Computed values

HSE06@PBE predicts that NaInSe2 (R-3m) (-1.2% uniaxial strain along [1-100]) has a computed smallest direct gap of 2.046 eV.